DFT results

With r2SCAN, we obtain for the recoil ejection of SiF from the surface of Si(100)-(2×1):H surface (one H per dimer atom) after substitution of F for H at 3.4 sites/nm² (SiF recoiling as a unit along the outward normal, bound to the surface by 3 Si–Si bonds, its Si initially 1.51 Å below the uppermost atom, 1.18 nm² supercell at 0 K) (remark: Bader's method divides the host's own bonds unreliably) a pre-recoil Bader charge Q_B of the Si that receives the kick of 0.78 e and an average Bader charge on the bonded Si neighbours prior to recoil of 0.20 e.